* Zr4NbC5 (I4/mmm): r2SCAN meta-GGA Zr-projected ⟨ωph⟩ 221 cm^-1, Nb-projected ⟨ωph⟩ 168 cm^-1, C-projected ⟨ωph⟩ 533 cm^-1
* Ba2Ca2Bi2Se (I4/mmm), conduction-band electrons: r2SCAN + SOC (remark: The undoped crystal's own electrons and holes change the coefficient by 10 μV/K or more up to 10¹⁸ per cm³ at 600 K and up to 10¹⁹ at 900 K, and the second set's often at heavier doping and lower temperature too. Those values hang on the gap, and on giving electrons and holes the same relaxation time. r2SCAN usually makes a gap too narrow. HSE06 gives these bands a gap of 0.45 eV) maximum power factor divided by relaxation time at 300 K 2.6 ×10¹⁰ W/(m K² s), maximum power factor divided by relaxation time at 600 K 7.2 ×10¹⁰ W/(m K² s), maximum power factor divided by relaxation time at 900 K 18 ×10¹⁰ W/(m K² s)
* LiCu2AsS4 (I-42m): r2SCAN meta-GGA Li root mean square displacement (1D RMSD) at 298 K 0.147 Å, Cu root mean square displacement (1D RMSD) at 298 K 0.126 Å, As root mean square displacement (1D RMSD) at 298 K 0.088 Å, S root mean square displacement (1D RMSD) at 298 K 0.102 Å
* ordered ZnSn0.5Ge0.5P2 (I-4): r2SCAN meta-GGA C16 -0.5 GPa
* Tl2Zr3OF12 (R-3m): r2SCAN meta-GGA Tl root mean square displacement (1D RMSD) at 298 K 0.162 Å, Zr root mean square displacement (1D RMSD) at 298 K 0.072 Å, O root mean square displacement (1D RMSD) at 298 K 0.084 Å, F root mean square displacement (1D RMSD) at 298 K 0.109 Å
* Ti2ZnN (P63/mmc): r2SCAN meta-GGA cell volume per atom 13.0 Å3/atom
* IrSi3As2 (P1): r2SCAN meta-GGA powder d_eff 124 pm/V, maximum SHG coefficient d for parallel pump and harmonic polarizations 290 pm/V, Miller's delta 0.030 pm/V
* FeRuTe4 (P2/m), calculated at 300 K: r2SCAN meta-GGA 50% quantile of the κL-weighted phonon frequency distribution for a 100 nm grain size 89 cm^-1, 90% quantile of the κL-weighted phonon frequency distribution for a 100 nm grain size 155 cm^-1
* KCuHfS3 (Cmcm), hole carriers: r2SCAN + SOC (remark: The undoped crystal's own electrons and holes change the coefficient by 10 μV/K or more up to 10¹⁸ per cm³ at 900 K, and the second set's often at heavier doping and lower temperature too. Those values hang on the gap, and on giving electrons and holes the same relaxation time. r2SCAN usually makes a gap too narrow. HSE06 gives these bands a gap of 1.64 eV) thermopower S with 1e+18 carriers/cm³ at 900 K 389 uV/K, thermopower S with 1e+19 carriers/cm³ at 900 K 442 uV/K, thermopower S with 1e+20 carriers/cm³ at 900 K 250 uV/K, thermopower S with 1e+21 carriers/cm³ at 900 K 80 uV/K
* LiRhO2 (Fd-3m), holes: HSE06 + SOC thermopower S with 1e+18 carriers/cm³ at 600 K 879 uV/K, thermopower S with 1e+19 carriers/cm³ at 600 K 681 uV/K, thermopower S with 1e+20 carriers/cm³ at 600 K 483 uV/K, thermopower S with 1e+21 carriers/cm³ at 600 K 287 uV/K
* K2AgP (Cmcm): r2SCAN+rVV10 lattice vibrational free energy at 50 K 24 meV atom⁻¹, lattice vibrational free energy at 100 K 18 meV atom⁻¹, lattice vibrational free energy at 200 K -7 meV atom⁻¹, lattice vibrational free energy at 298 K -44 meV atom⁻¹, lattice vibrational free energy at 600 K -199 meV atom⁻¹, lattice vibrational free energy at 1000 K -465 meV atom⁻¹
* MgSnAsP (I212121), at 600 K: r2SCAN+rVV10 median MFP of heat-carrying phonons 90 nm, median group velocity of heat-carrying phonons 2.4 km s⁻¹, τ_median of heat-conducting phonons 36 ps